DFT results

DD-PBE0 on HSE06 geometries predicts that a vacancy–Ga defect pair (V_Al–Ga_Al) in aluminum nitride (AlN) (charge -2, spin 1/2, about Cs symmetry, nucleus: Al with 4 N at 1.86 to 1.90 Å, 1.86 Å from the atom with the most spin, mean of 2 alike) (remark: the isotropic part lacks core polarization) has a ²⁷Al isotropic hyperfine coupling constant of -28.9 MHz and a ²⁷Al anisotropic hyperfine constant b (A∥ = a + 2b) of 1.29 MHz.